HSE06 on r2SCAN geometries run on Ga-Zn-O in the amorphous phase (Ga:Zn at. ratio 1:5), 78 O atoms, melt-quench model no. 5, without defects (remark: such values missed their lab check; a learned potential made the glass) finished: mean absolute C_Q(¹⁷O) (all sites) = 3.20 MHz, mean absolute ¹⁷O quadrupolar coupling constant C_Q over the 22 sites coordinated by 3 metal atoms = 4.65 MHz, mean absolute ¹⁷O quadrupolar coupling constant C_Q over the 54 sites coordinated by 4 metal atoms = 2.63 MHz
r2SCAN run on In-Ga-O in the amorphous phase (In:Ga at. ratio 1:5), 108 O atoms, melt-quench model no. 6, without defects (remark: such values missed their lab check; a learned potential made the glass) finished: mean absolute C_Q(¹⁷O) (all sites) = 5.23 MHz, mean absolute ¹⁷O quadrupolar coupling constant C_Q over the 6 sites coordinated by 2 metal atoms = 5.11 MHz, mean absolute ¹⁷O quadrupolar coupling constant C_Q over the 94 sites coordinated by 3 metal atoms = 5.40 MHz, mean absolute ¹⁷O quadrupolar coupling constant C_Q over the 8 sites coordinated by 4 metal atoms = 3.38 MHz
HSE06 on r2SCAN geometries run on amorphous In-Ga-Zn-O (In:Ga:Zn = 2:1:3), 90 O atoms, melt-quench model no. 5, without defects (remark: such values missed their lab check; a learned potential made the glass) finished: mean absolute C_Q(¹⁷O) (all sites) = 3.33 MHz, mean absolute ¹⁷O quadrupolar coupling constant C_Q over the 31 sites coordinated by 3 metal atoms = 4.79 MHz, mean absolute ¹⁷O quadrupolar coupling constant C_Q over the 58 sites coordinated by 4 metal atoms = 2.58 MHz
HSE06 on r2SCAN geometries run on In-Zn-O in the amorphous phase (In:Zn at. ratio 1:2), 84 O atoms, melt-quench model no. 5, without defects (remark: such values missed their lab check; a learned potential made the glass) finished: mean absolute C_Q(¹⁷O) (all sites) = 2.66 MHz, mean absolute ¹⁷O quadrupolar coupling constant C_Q over the 9 sites coordinated by 3 metal atoms = 4.36 MHz, mean absolute ¹⁷O quadrupolar coupling constant C_Q over the 73 sites coordinated by 4 metal atoms = 2.47 MHz
HSE06 on r2SCAN geometries run on In-Zn-O in the amorphous phase (In:Zn at. ratio 1:1), defectless (remark: such values missed their lab check; a learned potential made the glass) finished: per-sample mean magnitude of the ¹⁷O nuclear quadrupole coupling constant C_Q, averaged across 7 quenched samples = 2.80 MHz, lowest per-sample mean magnitude of the ¹⁷O nuclear quadrupole coupling constant C_Q across 7 quenched samples = 2.63 MHz, mean absolute ¹⁷O quadrupolar coupling constant C_Q (maximum of 7 quenched samples) = 3.04 MHz, 1σ inter-sample scatter of the mean ¹⁷O NQCC magnitude, C_Q, over 7 quenched models = 0.14 MHz, mean size of the quadrupole coupling C_Q of ⁶⁷Zn, mean over 7 quenched samples = 21.7 MHz, minimum mean magnitude of the ⁶⁷Zn nuclear quadrupole coupling constant C_Q over 7 quenched samples = 19.4 MHz